Calculated properties

Compound & Symmetry & Method & Remark & Energy of mixing ΔE$_{mix}$ (reference states: Ni$_3$Fe$_2$Co and Ni$_3$Fe$_2$Pt, both in space group Cm) [meV atom⁻¹] \\
\hline
Ni6Fe4CoPt & P1 & BEEF-vdW & doubtful: it includes the strain energy of another functional's geometry & 4.557 \\